DFT results

Crystal, System, Method, Remark, Result
"ZrSSe (Se-Zr-S upward) on SnSe₂, AbC CaB stacked heterobilayer", "site letters run upward, cations lowercase and anions uppercase, layers constrained to equal in-plane lattice constants", r²SCAN+rVV10, not checked against measurements, total energy referenced to the AbC AbC stacking order 81.00 meV per unit cell; interlayer spacing d (between the facing atomic planes) 3.761 angstrom; potential step ΔV (upper minus lower vacuum) -20.2 mV
untwisted (0°) bilayer CdI₂ in the AbC BcA registry, "site letters run upward through the stack, cations lowercase and anions uppercase", HSE06-D3(BJ) on r²SCAN+rVV10 geometries, "not checked against measurements; sensitive to the layer spacing, which this method didn't relax", total energy referenced to the AbC AbC stacking order 3.79 meV per unit cell
"HfSSe/HfS₂ heterobilayer (HfSSe on top, Se-Hf-S from the bottom) with the top layer slid 7/12 of the long cell diagonal from AbC CaB stacking", "sites lettered from the bottom, anions upper-case, strained to a shared lattice, AbC AbC at 1/3", r²SCAN+rVV10, not checked against measurements, total energy referenced to the AbC AbC stacking order 23.94 meV per unit cell; interlayer spacing d (between the facing atomic planes) 3.241 angstrom; potential step ΔV (upper minus lower vacuum) 48.7 mV
0°-aligned MgBr₂-on-SnSe₂ heterobilayer with AbC-BcA stacking order, "site letters run upward, cations lowercase and anions uppercase, layers constrained to equal in-plane lattice constants", r²SCAN+rVV10, not checked against measurements, total energy referenced to the AbC AbC stacking order 2.63 meV per unit cell; interlayer spacing d (between the facing atomic planes) 3.306 angstrom; potential step ΔV (upper minus lower vacuum) 103.3 mV; in-plane rigid-layer mode frequency 13.4 1/cm; rigid-layer breathing mode frequency 27.9 1/cm; interlayer electron transfer (bottom to top) -2.75 ×10¹² cm⁻²
SnSSe (S-Sn-Se from the top) on HfSe₂ halfway between AbC AbC and AbC BcA stacking, "site letters run upward, cations lowercase and anions uppercase, layers constrained to equal in-plane lattice constants", r²SCAN+rVV10, not checked against measurements, total energy referenced to the AbC AbC stacking order 19.83 meV per unit cell; interlayer spacing d (between the facing atomic planes) 3.287 angstrom; potential step ΔV (upper minus lower vacuum) -309.4 mV
a parallel bilayer of MgCl2 on PtS2 in AbC BcA stacking, "sites lettered from the bottom, anions in capitals, strained to a common lattice", optB86b-vdW, not checked against measurements, total energy referenced to the AbC AbC stacking order 2.34 meV per unit cell; interlayer spacing d (between the facing atomic planes) 3.095 angstrom; potential step ΔV (upper minus lower vacuum) 145.7 mV; in-plane rigid-layer mode frequency 18.1 1/cm; rigid-layer breathing mode frequency 37.4 1/cm
HfSSe (Se-Hf-S from the bottom) on SnS₂ bilayer in AbC BcA stacking, "site letters run upward, cations lowercase and anions uppercase, layers constrained to equal in-plane lattice constants", r²SCAN+rVV10, not checked against measurements, total energy referenced to the AbC AbC stacking order 10.99 meV per unit cell; interlayer spacing d (between the facing atomic planes) 3.168 angstrom; potential step ΔV (upper minus lower vacuum) 104.8 mV; in-plane rigid-layer mode frequency 14.0 1/cm; rigid-layer breathing mode frequency 30.5 1/cm; interlayer electron transfer (bottom to top) -2.11 ×10¹² cm⁻²